DFT results

PBEsol (partly with r2SCAN force constants) + T-matrix and Boltzmann transport run on MgO, substitutional Ni on the Mg site (NiMg), charge +2, no free-carrier scattering, 1e20 defects/cm³ (remark: the same calculation in r2SCAN missed its lab check on dopants that give free carriers) finished: mean rate of pure mass-difference scattering of phonons by defects at 2 THz = 0.24 ns⁻¹, mean rate of pure mass-difference scattering of phonons by defects at 3 THz = 1.7 ns⁻¹, mean rate of pure mass-difference scattering of phonons by defects at 4 THz = 9.1 ns⁻¹, mean rate of pure mass-difference scattering of phonons by defects at 6 THz = 140 ns⁻¹, mean rate of pure mass-difference scattering of phonons by defects at 8 THz = 34 ns⁻¹, mean rate of pure mass-difference scattering of phonons by defects at 12 THz = 17 ns⁻¹
PBEsol (partly with r2SCAN force constants) + T-matrix and Boltzmann transport run on 3C-SiC (F-43m), Co on C's site, charge +1, Co relaxed off the site, like an interstitial beside a vacancy, no free-carrier scattering, 1e20 defects/cm³ (remark: the same calculation in r2SCAN missed its lab check on dopants that give free carriers; from a small supercell, whose images affect the defect strongly; rough, as a distortion around the defect is nearly unstable) finished: mean rate of pure mass-difference scattering of phonons by defects at 2 THz = 0.24 ns⁻¹, mean rate of pure mass-difference scattering of phonons by defects at 3 THz = 1.5 ns⁻¹, mean rate of pure mass-difference scattering of phonons by defects at 4 THz = 6.9 ns⁻¹, mean rate of pure mass-difference scattering of phonons by defects at 6 THz = 100 ns⁻¹, mean rate of pure mass-difference scattering of phonons by defects at 8 THz = 95 ns⁻¹, mean rate of pure mass-difference scattering of phonons by defects at 12 THz = 52 ns⁻¹
r2SCAN + T-matrix and Boltzmann transport run on monoclinic HfO₂, substitutional As on the Hf site (AsHf), charge -1, no free-carrier scattering, 1e20 defects/cm³ (remark: this method missed its lab check on dopants that give free carriers; the host's anharmonic force constants fit less well than usual) finished: mean rate of pure mass-difference scattering of phonons by defects at 1.5 THz = 0.37 ns⁻¹, mean rate of pure mass-difference scattering of phonons by defects at 2 THz = 1.2 ns⁻¹, mean rate of pure mass-difference scattering of phonons by defects at 3 THz = 7.9 ns⁻¹, mean rate of pure mass-difference scattering of phonons by defects at 4 THz = 30 ns⁻¹, mean rate of pure mass-difference scattering of phonons by defects at 6 THz = 44 ns⁻¹, mean rate of pure mass-difference scattering of phonons by defects at 8 THz = 46 ns⁻¹
PBEsol (partly with r2SCAN force constants) + T-matrix and Boltzmann transport run on β-Ga2O3 (C2/m), Si on Ga's site, tetrahedral Ga site, charge +1, no free-carrier scattering, 1e20 defects/cm³ (remark: the same calculation in r2SCAN missed its lab check on dopants that give free carriers; the longest shear waves are probably too slow) finished: mean rate of pure mass-difference scattering of phonons by defects at 1 THz = 0.031 ns⁻¹